Simulation summary

According to r2SCAN+rVV10, Pnma NiGe(001) on I4/mmm Ba4Sb2O(001) (remark: this method failed a lab check: work of separation) has a work of separation of 1.25 J/m2.
According to r2SCAN+rVV10, Si(110) (Fd-3m)/AlGaN₂(100) (Pmc2₁) [wurtzite (11-20)] has a work of separation of 2.62 J/m2, a minimum atom–atom distance between film and substrate of 1.79 Å and an interface dipole potential of 0.70 eV.
According to r2SCAN+rVV10, Ru₇B₃(11-20) (P6₃mc)/NdTe(100) (Fm-3m) has a work of separation of 2.63 J/m2, a minimum atom–atom distance between film and substrate of 2.70 Å and a contact potential of 1.84 eV.
According to r2SCAN+rVV10, Fm-3m Mg2Si(110) on I-42d CuInSe2(101) has a work of separation of 1.15 J/m2, a minimum atom–atom distance between film and substrate of 2.56 Å and an interface dipole potential of -0.95 eV.
According to r2SCAN+rVV10, Sr₂Ge(100) (Pnma)/ZnWO₄(010) (P2/c) has a work of separation of 1.09 J/m2, a minimum atom–atom distance between film and substrate of 2.43 Å and an interface dipole potential of -2.15 eV.
At the r2SCAN+rVV10 level, ZrO₂(100) (P4₂/nmc)/Sr₂B₂O₅(101) (P2₁/c) shows a work of separation of 1.55 J/m2, a minimum atom–atom distance between film and substrate of 2.22 Å and an interface dipole potential of 3.32 eV.
According to r2SCAN+rVV10, SrCN₂(01-12) (R-3m)/InGaN₂(100) (Pmc2₁) [wurtzite (11-20)] has a work of separation of 0.95 J/m2, a minimum atom–atom distance between film and substrate of 2.04 Å and an interface dipole potential of -2.16 eV.
According to r2SCAN+rVV10, CdS(100) (F-43m)/CuAlTe₂(001) (I-42d), lattice match 3 has a work of separation of 1.92 J/m2, a d_min across the interface of 2.30 Å and an interface dipole energy of 0.39 eV.
At the r2SCAN+rVV10 level, P-6m2 TaN(10-10) on P4/nmm LaCuOS(001) (remark: this method failed a lab check: work of separation) shows a work of separation of 1.31 J/m2.
According to r2SCAN+rVV10, HoTl(110) (Pm-3m)/SnO₂(100) (P4₂/mnm) (remark: this method failed a lab check: work of separation) has a work of separation of 2.95 J/m2.
At the r2SCAN+rVV10 level, Pt₃Sn(111) on top of Si₂N₂O(010) (remark: this method failed its lab check) shows a work of separation of 2.03 J/m2, a work of adhesion (lesser of the work of separation and twice the metal surface energy) of 2.03 J/m2 and an equilibrium wetting angle θ_eq of 79 degrees.
According to r2SCAN+rVV10, P4/mcc NbTe4(100) on I-42m Zr3GeO8(101) (remark: this method failed a lab check: work of separation) has a work of separation of 0.44 J/m2.